Calculated properties

Formula	Symmetry	Case	Method	Result
ordered Sn0.25Si0.75	Fmm2	[100]–[001] shear strain: +5.4%	GFN1-xTB (tight binding)	lowest optical-branch frequency at the BZ center (negative for an imaginary mode) 76.29 cm^-1
V6Ni7Si16	Fm-3m	-	PBE	cell volume per atom 12.4 Å^3/atom